DFT results

## hafnium carbide (HfC) (Fm-3m, No. 225), manganese-on-carbon substitution
r2SCAN meta-GGA results
Bader charge of Mn: -0.47 e
magnetic moment of Mn: 3.00 μB
relaxation volume: 12.0 Å³
shortest Mn-Hf distance: 2.31 Å
shortest Mn-C distance: 2.55 Å

## copper dialuminide (CuAl2) (I4/mcm, No. 140), manganese-on-copper substitution, θ-phase supercell with 96 lattice sites
r2SCAN meta-GGA results
Bader charge of Mn: -1.84 e
shortest Mn-Cu distance: 2.42 Å
displacement of Mn off the lattice site: 0.00 Å
coordination number of Mn: 10
relaxation volume: 2.9 Å³
lowest principal value of the elastic dipole tensor: 1.9 eV

## tantalum diboride (TaB2) (P6/mmm, No. 191), vacancy-mediated migration of manganese, on the Ta sublattice, in a pair with one Ta vacancy
r2SCAN meta-GGA results
Bader charge of Mn (at the transition state): 0.67 e
magnetic moment of Mn (at the transition state): 2.57 μB
relaxation volume (at the transition state): 1.0 Å³
shortest Mn-B distance (at the transition state): 2.15 Å
shortest Mn-Ta distance (at the transition state): 2.51 Å

## interstitial Mn in amorphous Si2N2O, q = +1, cell-to-cell mean
r2SCAN meta-GGA results
remark: a learned potential made the glass
Bader charge of Mn (at the transition state of migration): 1.02 e
net spin moment (at the transition state of migration): 4 μB
distance from Mn to its nearest atom (at the transition state of migration): 2.07 Å
strain energy of the glass (at the transition state of migration): 1.00 eV

## VN (P-6m2), Mn migration by the vacancy mechanism, on V's site, paired with a vacancy of V
r2SCAN meta-GGA results
Bader charge of Mn (in the lowest state): 1.20 e
magnetic moment of Mn (in the lowest state): 2.64 μB
relaxation volume (in the lowest state): -1.2 Å³
shortest Mn-N distance (in the lowest state): 1.95 Å

## rhodium (Rh) (Fm-3m, No. 225), brittle cleavage along a (111) sheet of Mn solutes occupying Rh lattice sites, 4.0 Mn atoms/nm² (1 per 4 primitive in-plane cells), charge-neutral supercell, cleavage plane between atomic layers 2.19 Å apart, Mn in the crystal prior to cleavage
r2SCAN meta-GGA results
remark: r2SCAN probably overstates the clean faces' magnetism
Bader charge of Mn: 0.92 e
shortest Mn-Rh distance: 2.689 Å
magnetic moment of Mn: 3.69 μB
expansion normal to the sheet: 0.03 Å

## zirconium carbide (ZrC) (Fm-3m, No. 225), vacancy-mediated migration of manganese, on the Zr sublattice, in a pair with one Zr vacancy
r2SCAN meta-GGA results
Bader charge of Mn (in the lowest state): 1.22 e
magnetic moment of Mn (in the lowest state): 2.78 μB
relaxation volume (in the lowest state): -4.0 Å³
shortest Mn-C distance (in the lowest state): 2.06 Å

## hafnium diboride (HfB2) (P6/mmm, No. 191), manganese-on-boron substitution
r2SCAN meta-GGA results
Bader charge of Mn: -0.35 e
magnetic moment of Mn: 2.70 μB
relaxation volume: 12.5 Å³
shortest Mn-B distance: 1.97 Å

## W2N (I41/amd), Mn on N's site
r2SCAN meta-GGA results
Bader charge of Mn: -0.23 e
magnetic moment of Mn: 0 μB
relaxation volume: 11.9 Å³
shortest Mn-N distance: 2.07 Å
shortest Mn-W distance: 2.15 Å